First-principles data

When orthorhombic ordered Ba₀.₅Sr₀.₅Ag₂GeSi (#38) (+3% biaxial strain in the (001) plane) is calculated with r²SCAN, the density of states within about 0.2 eV of the Fermi level is 0.343 states/eV per atom and the mean in-plane stress, positive in tension is 2.900 GPa. When Ge2Sn4SiC (Amm2) is calculated with HISS, the density of states within about 0.2 eV of the Fermi level is 0.069 states/eV per atom.